DFT results

Crystal & Method & Remark & Step-down hop rate per path at 25 °C [s⁻¹] & Step-down hop rate per path at 100 °C [s⁻¹] & Step-down hop rate per path at 250 °C [s⁻¹] & Step-down hop rate per path at 400 °C [s⁻¹] \\
\hline
Cu adatom at a close-packed step on Cu(100) with Ta at alternate step-edge sites & transition-state theory on r2SCAN+rVV10 with PBEsol's prefactor & this method missed its lab check on barriers; the slab's magnetism may be an artefact; the added element's arrangement is assumed & 33 & 5600 & 1.9e+06 & 4.9e+07 \\
isolated W adatom at the B-type step (triangular microfacet) on Rh(111) & transition-state theory on RPBE with PBEsol's prefactor & the same calculation in r2SCAN+rVV10 missed its lab check on barriers; the adatom is metastable, as it's lower once it enters or rearranges the surface & 0.0012 & 1.5 & 5100 & 460000 \\
a single Ru adatom at an A step (with a square microfacet) of Ir(111) & transition-state theory on r2SCAN+rVV10 & this method missed its lab check on barriers; functionals disagree on its spin & 1100 & 83000 & 1.2e+07 & 1.8e+08 \\
single Ru adatom at the triangular-microfacet B-type step edge of Ru(0001), Ge-substituted at every third edge site & transition-state theory on PBEsol & the same calculation in r2SCAN+rVV10 missed its lab check on barriers; the adatom is metastable, as it's lower once it enters or rearranges the surface; functionals disagree on its spin; the added element's arrangement is assumed & 7.9 & 1600 & 720000 & 2.1e+07 \\
a single Al adatom at a close-packed step of Mo(110) & transition-state theory on RPBE with r2SCAN+rVV10's prefactor & the same calculation in r2SCAN+rVV10 missed its lab check on barriers & 0.0069 & 6.9 & 18000 & 1.5e+06 \\